Calculated properties

According to B3LYP-D4/C-PCM, the third intermediate in the aqueous cleavage of the Zr-O bond of ZrF3-OSi(OH)3 (a cluster model of a silicate of Zr) by HF2⁻ (3 further explicit waters, etchant at 1 mol/L, a path on which the metal first binds the new group; at this point: with the bond whole and a new group other than water on the metal) has a d(Zr–O) for the bond to the leaving group of 2.300 Å.